Compound & Space group & Case & Theory & Remark & Result \\
\hline
Zn$_{2}$Ge$_{2}$P$_{3}$Sb & C2 & -1.2% uniaxial strain along [010] & PBEsol & - & energy relative to the unstrained cell 0.767 meV/atom; uniaxial stress, positive in tension -0.940 GPa \\
Mo2CuAl & P4/mmm & - & PET-OMat-S (machine-learned potential) & without LO-TO splitting & top optical phonon 337 cm-1 \\
Rb$_{2}$Li$_{2}$SeTe & P4mm & - & r²SCAN & - & volume 30 Å³/atom \\
CdSbP & C2 & +1.5% uniaxial strain along [100] & LDA & - & volume 25 Å³/atom \\